Computed values

- α-quartz silicon(IV) oxide, P replacing Si paired with B replacing Si, charge 0, atom: P with 4 O at 1.46 to 1.58 Å, part of the defect: r²SCAN Bader charge of P (ground state) 3.76 e